K3Mg2H7 (I4/mmm, No. 139) by r2SCAN meta-GGA → nearest-neighbour bond length d(Mg–H) 1.99 Å, nearest-neighbour bond length d(K–H) 2.79 Å
CdGaICl4 (C2/m, No. 12) by r2SCAN+rVV10 → nearest-neighbour bond length d(Ga–Cl) 2.13 Å, nearest-neighbour bond length d(Cd–Cl) 2.61 Å, nearest-neighbour bond length d(Cd–I) 2.82 Å
C26H24CoF2N8O10 (P-1, No. 2) by r2SCAN+rVV10 → nearest-neighbour bond length d(O–H) 0.97 Å, nearest-neighbour bond length d(N–H) 1.02 Å, nearest-neighbour bond length d(C–H) 1.08 Å, nearest-neighbour bond length d(C–O) 1.22 Å, nearest-neighbour bond length d(C–N) 1.32 Å, nearest-neighbour bond length d(C–F) 1.35 Å
Ba2Mg5Ga3 (Ibam, No. 72) by r2SCAN meta-GGA → nearest-neighbour bond length d(Mg–Ga) 2.75 Å, nearest-neighbour bond length d(Ba–Mg) 3.54 Å
C4H14Cl4N2Sn (P21/c, No. 14) by r2SCAN+rVV10 → nearest-neighbour bond length d(N–H) 1.02 Å, nearest-neighbour bond length d(H–C) 1.09 Å, nearest-neighbour bond length d(N–Sn) 2.23 Å, nearest-neighbour bond length d(H–Cl) 2.37 Å, nearest-neighbour bond length d(Sn–Cl) 2.43 Å
C4H6N3NaO6 (P21/c, No. 14) by r2SCAN+rVV10 → nearest-neighbour bond length d(O–H) 0.97 Å, nearest-neighbour bond length d(N–H) 1.06 Å, nearest-neighbour bond length d(C–O) 1.22 Å, nearest-neighbour spacing d(N–N) 1.31 Å, nearest-neighbour bond length d(C–N) 1.34 Å, nearest-neighbour bond length d(Na–O) 2.34 Å
SrLaRh2Ga4 (Amm2, No. 38) by r2SCAN meta-GGA → nearest-neighbour bond length d(Rh–Ga) 2.55 Å, nearest-neighbour bond length d(La–Rh) 2.84 Å, nearest-neighbour bond length d(Sr–Rh) 2.92 Å
RuIr3 (Pm-3m, No. 221) by r2SCAN meta-GGA → nearest-neighbour bond length d(Ru–Ir) 2.71 Å
Cs3YF7 (Cm, No. 8) by r2SCAN meta-GGA → nearest-neighbour spacing d(F–F) 1.94 Å, nearest-neighbour bond length d(Y–F) 2.17 Å, nearest-neighbour bond length d(Cs–F) 2.92 Å
Pd8SnSb2 (C2/m, No. 12) by r2SCAN meta-GGA → nearest-neighbour bond length d(Pd–Sb) 2.63 Å, nearest-neighbour bond length d(Pd–Sn) 2.73 Å
Ba3Fe2TcO9 (P-3m1, No. 164) by r2SCAN+U → nearest-neighbour bond length d(Tc–O) 1.93 Å, nearest-neighbour bond length d(Fe–O) 1.94 Å, nearest-neighbour bond length d(Ba–O) 2.83 Å
Mo2Rh3Pt3 (P-6m2) by r2SCAN meta-GGA → nearest-neighbour spacing d(Rh–Rh) 2.70 Å, nearest-neighbour bond length d(Mo–Rh) 2.72 Å, nearest-neighbour bond length d(Mo–Pt) 2.73 Å
SrBeAsH (P3m1) by r2SCAN meta-GGA → nearest-neighbour bond length d(Be–H) 1.46 Å, nearest-neighbour bond length d(Be–As) 2.36 Å, nearest-neighbour bond length d(Sr–H) 2.38 Å
Ca5Ni2 (C2/c, No. 15) by r2SCAN meta-GGA → nearest-neighbour bond length d(Ca–Ni) 2.82 Å
RhTc2O8 (C2/m, No. 12) by r2SCAN+rVV10 → nearest-neighbour bond length d(Tc–O) 1.72 Å, nearest-neighbour bond length d(Rh–O) 1.98 Å
TiAgIn (Cmcm, No. 63) by r2SCAN meta-GGA → nearest-neighbour bond length d(Ag–In) 2.87 Å, nearest-neighbour spacing d(Ti–Ti) 2.92 Å